Simulation summary

When Y3Sc2GaSe6 (Cm, monoclinic) is calculated with MACE-MPA-0 (machine-learned potential), the energy of formation is -1.51 eV per atom.
When Mo5Cr3N8 (P3m1, trigonal) is calculated with r2SCAN+rVV10, the energy of formation is -0.56 eV per atom.
We ran AM05 on Zr5Te6 (P-3m1) (remark: doubtful: it includes the strain energy of another functional's geometry) and found that its energy of formation is -0.93 eV per atom.
We ran r2SCAN+D3(BJ) on Pt3Cu4 (R3m) (remark: doubtful: it includes the strain energy of another functional's geometry) and found that its energy of formation is -0.08 eV per atom.